Simulation summary

Fr2CsYBr6 [I4/m, No. 87] was studied in r2SCAN+rVV10, where its theoretical VBM–CBM gap equals 4.64 eV.
Ti4FeB7 [Pmm2, No. 25] was studied in DFT (r2SCAN) (remark: the magnetic order is undecided), where its net magnetic moment μ equals 0.00 Bohr magnetons per atom.
KAlH4 (potassium aluminum hydride) [I41/a, No. 88] was studied in DD-RSH-CAM, where its theoretical VBM–CBM gap equals 7.89 eV.
Within DFT (r2SCAN), LiMn2CuP2 [P-4m2, No. 115] is found to have a volume per atom of 15.1 Å^3/atom.
Within DFT (PBE), TiS (titanium(II) sulfide) [Pm-3m, No. 221] is found to have a theoretical VBM–CBM gap of 0.00 eV.
LiAlSiO4 [Pna21, No. 33] was studied in DFT (r2SCAN), where its net magnetic moment μ equals 0.00 Bohr magnetons per atom.
MgBe2BP3O12 [C2, No. 5] was studied in hybrid DFT (HSE06), where its enthalpy of formation equals -2.55 eV per atom.
Within DFT (r2SCAN), FeGe3O7(OH) [Pm, No. 6] is found to have a volumetric mass density of 5.70 g/cm3, a formation energy with respect to competing phases of 36 meV/atom and a cohesive energy of 4.85 eV per atom.
Within DFT (r2SCAN), Re7CoN2 [Pmm2] is found to have a volumetric mass density of 18.67 g/cm3, a formation energy with respect to competing phases of 79 meV/atom, a cohesive energy of 6.71 eV per atom and a total density of states (TDOS) at EF of 0.52 per eV per atom.
Nb2Mo2Co7Ga4 [P-421m] was studied in DFT (r2SCAN), where its maximum magnetic moment on an individual atom equals 1.47 μB, its saturation magnetization equals 0.41 T, its magnitude of the spin polarisation P at the Fermi energy equals 99 % and its energy of the lowest non-ferromagnetic order relative to the ferromagnetic state equals 31 meV per magnetic atom.
LiSmS2 [R-3m, No. 166] was studied in r2SCAN+rVV10, where its volumetric mass density equals 4.34 g/cm3 and its formation energy with respect to competing phases equals -2 meV/atom.
Within r2SCAN+rVV10, LiTlPo [R-3m, No. 166] is found to have a bulk elastic modulus of 20 GPa.